Calculated properties

crystal; space group; system; functional; remark; result
Si; Fd3̄m; cleavage through a sheet of N on Si sites in the (111) plane, N coverage 1.95 atoms nm⁻² or 1 per 4 primitive 1×1 cells, no net cell charge, cleavage through a 2.36 Å interlayer gap; PBEsol on rescaled r2SCAN geometries; "not checked against measurements; may be of another magnetic state"; "change in unrelaxed cleavage energy per N atom with respect to the pristine crystal -0.46 eV; ideal cleavage strength (rigid separation, estimated at the opening where the r2SCAN stress peaks) 22.9 GPa; relative change in peak traction compared with the pure crystal, estimated at the r2SCAN peak opening 7.1 %"
Cu; Fm-3m; cleavage through a sheet of interstitial N in the (111) plane, 4.52 N per nm² or 1 per 4 primitive cells of the plane, neutral cell, cut between atomic planes 2.06 Å apart; r2SCAN+rVV10 on r2SCAN geometries; not checked against measurements; "change in unrelaxed cleavage energy per N atom with respect to the pristine crystal -0.26 eV; ideal cleavage strength (rigid separation, estimated at the opening where the r2SCAN stress peaks) 23.6 GPa; relative change in peak traction compared with the pure crystal, estimated at the r2SCAN peak opening -1.7 %"
AlN; P6₃mc; cleavage through a sheet of interstitial N in the (10-10) plane, WZ phase, 1.62 N nm⁻² or 1 per 4 primitive (1×1) cells of the plane, net charge q = 0, cleavage between atomic layers separated by 1.79 Å, each half ending in both Al and N; r2SCAN meta-GGA; not checked against measurements; "change in unrelaxed cleavage energy per N atom with respect to the pristine crystal -0.02 eV; maximum traction under rigid separation 44.8 GPa; change in peak cohesive stress (σ_max − σ_max,pure)/σ_max,pure 0.6 %"